Simulation summary

Within PBE+D3(BJ), Bi4O3Se3 (space group No. 5) is found to have a mean atomic volume of 23 Å³ per atom.

Within LAK, GaB4P5 (space group No. 8) (-1.2% isotropic strain within the (001) plane) is found to have a m_e* of 0.33 m_e.

Within PBE, HfV3O8 (space group Immm) is found to have a lowest zone-centre optic mode frequency (negative when imaginary) of -95.68 cm⁻¹.

CoRuB2 (space group No. 11) (with the lattice vectors of FeCoB2) was studied in LDA, where its average DOS within approximately ±0.2 eV of the Fermi level equals 0.714 states/eV per atom.